First-principles data

Q: What does r2SCAN give for Ni₁₄AlAs (P4/mmm, tetragonal)?
A: The N_3d(E_F) of Ni in states/(eV·Ni atom) is 1.25, the N_3p(E_F) of Al in states/(eV·Al atom) is 0.18, the N_4s(E_F) of As in states/(eV·As atom) is 0.064 and the N_4p(E_F) of As in states/(eV·As atom) is 0.24.